Simulation summary

r²SCAN+U+rVV10 gives KCu2HfBr8 in P-1, triclinic a mean Cu spin magnetic moment including the spin polarization it induces of 0.50 μ_B.
r²SCAN predicts that Sc4InGa3 in Pmm2, orthorhombic has a mean atoms-in-molecules (AIM) basin volume for Sc of 13.0 Å³, a mean atoms-in-molecules (AIM) basin volume for In of 31.7 Å³ and a mean atoms-in-molecules (AIM) basin volume for Ga of 28.1 Å³.
r²SCAN shifted to the HSE06 gap gives tetragonal tungsten bronze K2LaNb5O15 in P4/mbm, tetragonal an index of refraction at 589 nm for light polarized perpendicular to the c-axis of 2.29 and a refractive index along the c axis at 589 nm of 2.32.
r²SCAN predicts that Ca4PtGa3 in Pmm2, orthorhombic has a mean atoms-in-molecules (AIM) basin volume for Ca of 15.8 Å³, a mean atoms-in-molecules (AIM) basin volume for Pt of 37.6 Å³ and a mean atoms-in-molecules (AIM) basin volume for Ga of 34.1 Å³.
r²SCAN+rVV10 predicts that C6H6BFO2 in P2_1/c, monoclinic has an elastic constant C46 of 1.9 GPa.
HSE gives KPb2UBr8 in P2/m, monoclinic a calculated bandgap of 2.20 eV.
r²SCAN predicts that V2CoPd9 in P4/mmm, tetragonal has a shortest V–Pd distance of 2.68 angstrom, a shortest Co–Pd distance of 2.73 angstrom and a distance between nearest palladium atoms of 2.73 angstrom.
r²SCAN + spin-orbit coupling gives CsKCa2Sb2 in P4mm, tetragonal a spin splitting of the valence band of 52 meV, a valence-band spin-splitting coefficient α of 0.28 eV Å and a spin splitting Δ_CB of 0.00 meV.
r²SCAN predicts that CoRhAl2 in Fm-3m, cubic (remark: metallic, and in good metals electrons carry most of the heat) has a B/G ratio of 1.83, a longitudinal sound velocity of 6.70 km s⁻¹, a transverse speed of sound of 3.77 km s⁻¹, an average speed of sound of 4.19 km s⁻¹, a T_Debye of 538 K and a minimum phonon thermal conductivity of 1.5 W/mK.
r²SCAN predicts that CaGa2Al4 in Cmmm, orthorhombic has an imaginary part of the interband dielectric function at 3 eV of 20 and an imaginary part of the interband dielectric function at 5 eV of 3.7.
r²SCAN gives LaNi4Sn12 in Im-3, cubic a reflectivity (450 nm) of 68 %, a reflectivity (550 nm) of 66 %, a reflectivity (633 nm) of 65 % and a reflectivity (650 nm) of 65 %.
r²SCAN gives TlCuScF6 in C2, monoclinic an E_form of -2.90 eV/atom.